Computed values

(0001)-oriented beta-Si3N4 with surface concentrations of 6.0 NH2/nm2 and 6.0 NH/nm2, reaction N-H* + SnCl4 → N-SnCl3* + HCl (first ligand exchange), 1.50 nm² surface cell by HSE06-D3(BJ)//r2SCAN+rVV10 with a ωB97M-V cluster correction (remark: r2SCAN+rVV10 missed its lab check on barriers) => E(TS) − E(separated reactants) 0.03 eV, activation barrier for the reverse reaction, starting from the adsorbed products 0.05 eV
amorphous SiO2 with 4.1 OH per nm², band of the Mo-Cl stretch of Cl bonded to Mo (one mode per cell) at the reacting site before the step O-H* + (O)2MoCl3* → (O)3MoCl2* + HCl (earlier: MoCl5 binds at O-H and loses Cl as HCl, then the grafted group loses Cl as HCl to another O-H), 1.5 nm² cell by r2SCAN+rVV10 (remark: such values missed their lab check in r2SCAN+rVV10; one small patch, and a learned potential made the glass; noisy force constants; less sure, as it couples to atoms that were held) => ω_harm 427 1/cm, harmonic freq. (deuterated, H → D) 428 1/cm
monoclinic hafnium oxide (space group P21/c), hafnium-site barium paired with hafnium-site tantalum, global-minimum configuration found for each charge state by r²SCAN (remark: not checked against measurements) => relaxation volume at charge -2, Fermi level at the top of the valence band 18.4 Å^3, V_rel (q = -2, EF = CBM) 16.7 Å^3
alpha-Al2O3 (space group R-3c), Ge on Al's site next to La on Al's site, charge +1, atom: O with 2 Al at 1.85 to 1.90 Å, 1 Ge at 1.93 Å and 1 La at 2.53 Å, 1.9 Å from the defect by HSE06 ΔSCF on r2SCAN geometries (remark: such values missed their lab check) => O 1s core-level shift relative to the perfect crystal 0.25 eV
bixbyite yttrium oxide, yttrium-site germanium paired with an yttrium vacancy defect, charge -1, spin 1/2, on the Y site with 6 O at a mean 2.28 Å and the Y site with 6 O at a mean 2.28 Å, about C1 symmetry, nucleus: O with 1 Ge at 1.81 Å and 3 Y at 2.42 to 2.50 Å, 2.89 Å from the atom with the most spin by r2SCAN on HSE06 geometries (remark: this charge is never the stable one; in a test radical the isotropic part was over 25% off the all-electron value) => isotropic part of the ¹⁷O hyperfine tensor -2.66 MHz, anisotropic ¹⁷O hyperfine coupling constant b (A∥ = a + 2b) -4.21 MHz
amorphous oxide of Ga and Zn in the atomic ratio 1:1, H on metal at an O vacancy holding one H (charge +1) by r²SCAN (remark: such values missed their lab check, which had only other elements; a learned potential made the glass; some sites include a lasting rearrangement of the glass) => ²H nuclear quadrupole coupling constant C_Q (mean absolute value, 24 sites) 0.071 MHz, minimum magnitude of the ²H quadrupolar coupling constant C_Q over 24 sites 0.047 MHz, maximum magnitude of the ²H quadrupolar coupling constant C_Q over 24 sites 0.106 MHz, 1σ dispersion in the magnitude of C_Q (e²qQ/h) for ²H over 24 sites 0.014 MHz, size of the quadrupole coupling C_Q of ²H, mean over the 11 sites where it's bonded to 1 Ga and 1 Zn 0.073 MHz, average of abs(C_Q) for hydrogen-2 over the 6 sites where it is bound to 2 Zn 0.074 MHz
a-InGaZnO (In:Ga:Zn = 1:2:1), O atom (neighbours In at 2.14 Å (which has 5 O), In at 2.17 Å (6 O), Zn at 2.18 Å (5 O), In at 2.19 Å (6 O); 2.9 Å from the defect) at an O vacancy holding one H (charge +1; as H on metal; the missing O was bonded to 1 In and 2 Ga; nearest metals Ga at 1.7 Å, In at 2.7 Å, Ga at 2.9 Å, Ga at 3.0 Å and Zn at 3.1 Å) by LAK on r2SCAN geometries (remark: such values missed their lab check; a learned potential made the glass) => electric quadrupole coupling constant C_Q of the O-17 nucleus -3.09 MHz, quadrupolar asymmetry 0.87
Ca-substituted wurtzite Zn0.67Mg0.33O (4.17% cation-site substitution), zero stress, single Zn30Mg16Ca2O48 SQS, lowest-energy unconstrained switching path found, 48 f.u. reversed by HSE06 on r2SCAN+rVV10 geometries => calculated bandgap energy (at the transition state) 3.4 eV
a-Zr2Al2O7, one N2 molecule, at one cell's bottleneck, in a ring of 1 Al, 3 Zr and 4 O atoms, centred 1.84 Å from the nearest atom of the undisturbed glass, closest contact N to O 2.18 Å by r2SCAN+rVV10 (remark: a learned potential made the glass; bonds of the glass change; for the intact gas, which may also react with the glass; the gas is partly an ion, which semilocal DFT favours; the barrier is only a lower bound for its path; a lower path may be missing) => hopping distance for the barrier crossing 2.9 Å, net displacement of the most displaced host atom in the barrier-crossing event 0.5 Å, energy barrier for that single jump from its higher-energy side at coarser settings 0.10 eV, activation energy for that single hop out of the deeper well (coarser computational settings) 3.08 eV
Ga dangling bond with two As and one O back-bond near the Al2O3/cation-terminated In0.5Ga0.5As(001) interface, 0.5 Å into the In0.5Ga0.5As from interface 1, the upper cation-terminated (001) face of In0.5Ga0.5As against Al2O3, total charge 0, reaction: Ga• + HF → Ga-F + H by RPBE (remark: one path at one site in one model; the released atom ends up bonded, not free; an end point may not be fully relaxed; more than one step, with one saddle converged; the path dips below its start; the reactants have a lower arrangement; not checked against measurements) => forward reaction barrier 0.72 eV
ZrF4 + SiCl4 → ZrClF3 + SiCl3F (gas-phase ligand exchange) by transition-state theory with Eckart tunneling on r2SCAN-D4//ωB97X-D3(BJ) (remark: not checked against measurements; part of the path wasn't followed, so the barrier may be higher) => log10 of the high-pressure-limit rate constant (cm³ molecule⁻¹ s⁻¹) at 100 °C -21.3, log10 of the high-pressure-limit rate constant (cm³ molecule⁻¹ s⁻¹) at 200 °C -19.9, log10 of the high-pressure-limit rate constant (cm³ molecule⁻¹ s⁻¹) at 300 °C -18.9, log10 of the high-pressure-limit rate constant (cm³ molecule⁻¹ s⁻¹) at 400 °C -18.2
ditungsten carbide (space group P-31m), manganese diffusion by exchange with a vacancy, occupying the W lattice site, associated with a missing W atom by optB86b-vdW on r2SCAN geometries (remark: not checked against measurements) => vacancy–solute binding energy, positive for attraction 0.14 eV
wurtzite GaN with Be on 25% of the cation sites and Si on 25% of the cation sites, stress-free, one quasi-random Ga24Be12Si12N48 cell by r2SCAN+rVV10 => average length of bonds to N 1.832 Å
Ta(CH3O)2(NH2)* → Ta(CH3O)2* + NH2* on the N-terminated ε-TaN(10-11) surface by r2SCAN+rVV10//rev-vdW-DF2 (remark: the same calculation in rev-vdW-DF2 missed its lab check) => ETS − EIS, with the adsorbed reactant as initial state 0.71 eV
a-InGaZnO (In:Ga:Zn = 1:4:1), O atom (bonded to 2 Ga and 1 Zn; 3.07 Å from the defect) at interstitial H (charge -1; as a hydroxyl; nearest metals Zn at 2.3 Å, Ga at 2.3 Å, In at 2.5 Å, Ga at 2.8 Å and Ga at 3.0 Å) by r²SCAN (remark: not checked against measurements; a learned potential made the glass; metals trap two of the electrons, and in HSE06 such forms are almost never as stable as charge +1; without the cell's charged background, about 0.2 eV higher per unit of positive charge; with the core hole its sign may differ) => O 1s XPS binding energy shift (initial-state approximation) referenced to the mean of all O sites in the defect-free film 0.02 eV, defect-induced initial-state shift in the O 1s binding energy of the same atom -0.05 eV
B1 magnesium oxide, magnesium-site silver, charge 0, spin 1/2, about D4h symmetry, nucleus: Mg with 6 O at 2.09 to 2.13 Å, 2.99 Å from the atom with the most spin, mean of 8 alike by r2SCAN on HSE06 geometries => ²⁵Mg nuclear quadrupole coupling constant 1.74 MHz, net spin within the atom's Voronoi cell -0.002 electrons
Si2N2O (space group Cmc21), Ni on Si's site, charge 0, spin 2, about C1 symmetry, nucleus: Si with 1 O at 1.61 Å and 3 N at 1.71 to 1.75 Å, 3.09 Å from the atom with the most spin by HSE06 (remark: the isotropic part lacks core polarization) => eigenvalue of A(²⁹Si) closest to zero 5.34 MHz, ²⁹Si A-tensor principal component of second-largest magnitude 6.02 MHz, silicon-29 hyperfine interaction along the principal axis of strongest coupling 6.32 MHz
diamond-cubic Ge (space group Fd-3m), Y on Ge's site, at the measured lattice, charge 0, spin 1/2, about C3v symmetry, nucleus: Y with 10 Ge at 2.69 to 3.58 Å, part of the defect, 3.58 Å from the atom with the most spin by PBEsol on HSE06 geometries (remark: this charge is never the stable one; probably depends on the cell's size; sensitive to the k-mesh) => net spin within the atom's Voronoi cell 0.015 electrons
β-gallium oxide (space group C2/m), gallium-site potassium, Ga site with 6 O ligands, mean bond length 2.00 Å, net spin moment 1 μB when the charge is -1 and 0 μB when it is -2 by HISS (remark: one charge is never the lowest (negative U); the host also self-traps holes; such values missed their lab check) => vertical PL energy, valence band hole captured by the defect at q = -2 0.91 eV, E_opt (vertical), hole photoionization to the valence band from charge -1 3.63 eV
aqueous oxidation of the Si-H bond of Si-H on the dimer of a nine-atom cage cut from Si(100) and capped with H (a cluster model of silicon) by H2SO5, one-step oxidation mechanism, with 3 additional explicit waters, etchant as a preformed complex at 1 M by ωB97M-V/SMD//B3LYP-D4 (remark: this method missed its lab check; the change with temperature is unreliable; B3LYP-D4 and ωB97M-V disagree, so the saddle may be misplaced; probably too high, as this functional overestimates saddles with a long O-O bond) => Gibbs free energy barrier at 80 °C (largest rise from the reactants or any preceding minimum) 147.9 kJ mol⁻¹, lg(k/s⁻¹) per bond from Eyring theory at 80 °C and c(preassociated etchant) = 1 mol/L -9.0, Gibbs free energy barrier at 130 °C (largest rise from the reactants or any preceding minimum) 156.7 kJ mol⁻¹, lg(k/s⁻¹) per bond from Eyring theory at 130 °C and c(preassociated etchant) = 1 mol/L -7.4
one Si atom replacing C in the vicinity of the Al2O3/4H-SiC(0001) interface, C-face (000-1) 4H-SiC/Al2O3 interface 2, 0.5 Å into the 4H-SiC, 1O+3Si coordination by HISS (remark: one site in one model; not converged with the cell's size; the same calculation in HSE06 missed its lab check) => (+2/+1) charge transition level above the VBM of 4H-SiC 0.32 eV, (+1/0) charge transition level above the VBM of 4H-SiC 0.66 eV
clean TiN(100), ordered monolayer of the thiol C11H25NS (R-SH → RS* + ½ H2, R = 11-aminoundecyl), molecular coverage 3.74 nm⁻², 1 per periodic cell by optB88-vdW on rev-vdW-DF2 geometries (remark: not checked against measurements; noisy by about 0.05 eV) => bare-substrate work function 3.20 eV
a-InGaZnO (In:Ga:Zn = 5:1:6), In atom (bonded to 6 O; 2.87 Å from the defect) at interstitial H (charge +1; as a hydroxyl; nearest metals Zn at 2.4 Å, Zn at 2.4 Å, In at 2.6 Å, Ga at 2.7 Å and In at 2.9 Å) by LAK on r2SCAN geometries (remark: such values missed their lab check, which had only other elements; a learned potential made the glass) => nuclear quadrupole interaction constant C_Q(¹¹⁵In) -98 MHz
amorphous In-Zn oxide (In:Zn = 5:1), Zn atom (bonded to 3 O; to 4 O without the defect; 2.30 Å from the defect) at interstitial H (charge -1; as a hydroxyl; nearest metals Zn at 2.3 Å, Zn at 2.6 Å, In at 2.7 Å, In at 2.7 Å and In at 3.0 Å) by r²SCAN (remark: not checked against measurements; a learned potential made the glass; it may ionize in a larger cell; metals trap two of the electrons, and in HSE06 such forms are almost never as stable as charge +1; includes a lasting rearrangement of the glass; without the cell's charged background, about 0.2 eV higher per unit of positive charge; with the core hole its sign may differ) => Zn 1s XPS binding energy shift (initial-state approximation) referenced to the mean of all Zn sites in the defect-free film 0.70 eV, defect-induced initial-state shift in the Zn 1s binding energy of the same atom 0.33 eV